DFT results

PBE run on Cs3KS4Si [No. 160] finished: magnetic moment = 0.00 μB per atom
r2SCAN+rVV10 run on MnN2Na2 [No. 164] finished: magnetic moment = 0.48 μB per atom